Simulation summary

With rev-vdW-DF2, we obtain for CH₂CCHC* → CHCCHC* + H* on Ru(101̄1) a C-H distance in the transition state (breaking bond) of 1.54 Å, a magnitude of the transition state's imaginary frequency (rigid slab) of 811 cm-1, a net Bader charge on the adsorbate in the transition state of -1.04 e and a zero-point correction to the forward barrier of -0.15 eV.